## LiAlSn2Sb4 (I-4), at 3 GPa
DFT-PBE results
calculated E_gap: 0.32 eV

## Re3 Se5 Te3 W1 (No. 156)
DFT-HSE06 results
calculated E_gap: 0.00 eV

## rock-salt HfC (Fm-3m), -0.5% biaxial strain in the (001) plane
PW91 results
calculated E_gap: 0.00 eV

## Ag1 In1 (No. 123), (100) plane strained biaxially by +1%, remaining dimensions unchanged
DFT (LDA) results
calculated E_gap: 0.00 eV

## tetragonal PbTiO3 (P4mm)
PBE+U results
calculated E_gap: 2.32 eV

## ordered Sn0.5Si0.5O2 (No. 65)
GW (G₀W₀@PBE) results
calculated E_gap: 3.70 eV

## C1 K1 O2 (No. 55)
DFT-HSE06 results
calculated E_gap: 4.47 eV

## SiGe (P3m1), +1% biaxial strain in the (0001) plane
DFT-HSE06 results
calculated E_gap: 0.98 eV
expt.: Si0.5Ge0.5 (alloy, amorphous): optical gap = 1.43 eV (film, hydrogenated a-Si,Ge:H, about 50 at.% Ge, magnetron sputtered, Tauc plot)

## ordered Ge0.5Sn0.5Se0.5Te0.5 (No. 187)
HSEsol results
calculated E_gap: 0.71 eV

## Sb3 Sc1 Se4 Te2 (No. 160)
DFT (LDA) results
calculated E_gap: 0.15 eV

## YV2CoH6 (Amm2)
DFT-PBEsol results
calculated E_gap: 0.00 eV

## layered hexagonal aluminum nitride, (10-10) in-plane biaxial strain of +0.75%
GW (G₀W₀@PBE) results
calculated E_gap: 4.64 eV
expt.: unstrained AlN (wurtzite, P63mc): band gap = 5.9 eV (300 K)